HSE06 on r2SCAN geometries predicts that an O atom (of a hydroxyl; neighbours Zn at 2.02 Å (which has 4 O), In at 2.09 Å (5 O); H at 0.982 Å; 0.98 Å from the defect) at interstitial H (charge -1; as a hydroxyl; nearest metals Zn at 2.4 Å, In at 2.6 Å, In at 2.6 Å, In at 2.9 Å and Zn at 3.2 Å) in amorphous InGaZnO4 of low density (4.75 g/cm³) (remark: such values missed their lab check; a learned potential made the glass; it may ionize in a larger cell; metals trap two of the electrons, and in HSE06 such forms are almost never as stable as charge +1) has a quadrupole coupling C_Q of ¹⁷O of -5.53 MHz and a field-gradient asymmetry η of 0.88.
r2SCAN+rVV10 predicts that bis(tert-butylimido)bis(dimethylamido)molybdenum adsorbed on a full inhibitor layer of acetic acid (bound by AcOH + OH* → C2H3O2* + H2O; 3.4 per nm²) on amorphous SiO$_{2}$ surface with an OH density of 4.1 nm⁻² (cell footprint 1.45 nm²) (remark: one patch of a glass that a learned potential made; the slab has a lower form) has a shortest distance from the molecule's N to an inhibitor's H of 2.47 Å, a height of the precursor's Mo above the undisturbed layer's top heavy atom of 2.1 Å and a net Bader charge of the adsorbed molecule of 0.04 e.
PBE0-D3(BJ) on r2SCAN+rVV10 geometries gives the reaction Si-CH3 + H2 → Si-H + CH4 of one molecule with one Si-CH3 bond in OSG (SiCOH) with one methyl group per Si atom (modeled as Si$_{22}$C$_{22}$O$_{33}$H$_{66}$) (attack on Si bonded to 3 O and 1 C, cleaving one typical 1.84 Å bond to C that carries 3 H and 1 Si, at 110°, 111° and 113° to that bond) (remark: the same calculation in r2SCAN+rVV10 missed its lab check on reaction energies; the glass is a bond-switching model) a reaction energy (from the free gas and the empty glass, with the by-product removed to the gas, negative if favourable) of -0.04 eV.
r2SCAN+rVV10 predicts that one NH3 molecule in SiBCN (amorphous, 8 at% H, model formula Si$_{28}$B$_{24}$N$_{54}$C$_{8}$H$_{10}$) (in the limiting constriction of one cell, whose centre lies 1.47 Å from the nearest atom of the undistorted network, shortest contact 1.93 Å for H···N) (remark: not checked against measurements; the glass is a bond-switching model; for the intact gas, which may also react with the glass; the gas only turns or shifts at the saddle; counted from a lower form of the glass; a lower path may be missing) has a barrier to permeation (highest point of the easiest path through the glass, relative to the free gas) of 2.39 eV, a barrier to diffusion (highest point of the easiest path through the glass, relative to the lowest site) of 3.61 eV and a zero-point correction to the barrier to permeation of 0.14 eV.
ωB97M-V/SMD//B3LYP-D4 gives silicon–bromine bond hydrolysis in SiH$_{3}$-Br by liquid water (associative route in pure H₂O, 3 explicit waters in addition to the reactants) (remark: this method missed its lab check; no saddle was found, so a constrained structure stands in for it; in ωB97M-V/SMD it lies below a neighboring minimum, so is no barrier from that side) a Gibbs energy of the first transition state relative to the separated reactants (Si-O forms, 25 °C) of 19.6 kJ/mol.
PBEsol on r2SCAN geometries predicts that an interstitial Ni atom in amorphous hydrogenated silicon nitride, a-SiN:H, containing 20 at.% H (averaged over the lowest-energy site in each cell) (remark: not checked against measurements; the glass is a bond-switching model) has a transition level above valence band (+1/0) of 1.06 eV.
ωB97M-V//ωB97X-D3(BJ) predicts that the gas-phase dissociative electron attachment e⁻ + ZrCl3(SMe) → ZrCl2(SMe)⁻ (rearranged) + Cl (remark: not checked against measurements; a ground state's spin is unsure) has a thermochemical threshold energy at 0 K of 3.65 eV.
ωB97M-V//ωB97X-D3(BJ) predicts that the gas-phase dissociative ionization e⁻ + Fe(C4H6)(CO) → Fe(C4H6) + CO⁺ + 2 e⁻ (ligand: butadiene) (remark: not checked against measurements; spin-contaminated) has a thermochemical threshold energy at 0 K of 15.70 eV.